compound & space group & method & result \\
\hline
bayerite Al(OH)3 & P21/c & r²SCAN+D4 & E$_{exfol}$ 44.6 meV Å⁻² \\
NbCrSe$_{5}$ & P2$_{1}$/m & r²SCAN+rVV10 & E$_{exfol}$ 27.4 meV Å⁻² \\
Zn$_{4}$Ni$_{3}$Ta$_{3}$K$_{6}$As$_{10}$ & P$\bar{4}$m2 & r²SCAN+rVV10 & E$_{exfol}$ 20.1 meV Å⁻² \\
Ti$_{24}$ZnCu$_{3}$Se$_{48}$I & Pm & r²SCAN+rVV10 & E$_{exfol}$ 23.0 meV Å⁻² \\
Cr4O5F2 & C2221 & r²SCAN+U+rVV10 & E$_{exfol}$ 20.4 meV Å⁻² \\
1T-molybdenum disulphide & - & r²SCAN+D4 & E$_{exfol}$ 22.7 meV Å⁻² \\
W$_{3}$Se$_{2}$S$_{4}$ & Cm & vdW-DF3-opt2 & E$_{exfol}$ 23.3 meV Å⁻² \\
Mn3H13P7O17 & P1 & r²SCAN+U+rVV10 & E$_{exfol}$ 6.9 meV Å⁻² \\
GaGe$_{2}$Si$_{15}$Te$_{2}$ & Cmc2$_{1}$ & r²SCAN+D4 & E$_{exfol}$ 14.7 meV Å⁻² \\
NiTe$_{3}$ & P$\bar{3}$m1 & r²SCAN+rVV10 & E$_{exfol}$ 30.3 meV Å⁻²; exfoliation energy per unit area without the van der Waals term 12.1 meV Å⁻² \\
NaCaO(OH) & Cmcm & r²SCAN+rVV10 & E$_{exfol}$ 21.8 meV Å⁻² \\
GaTeI & Pnma & r²SCAN+D4 & E$_{exfol}$ 12.5 meV Å⁻² \\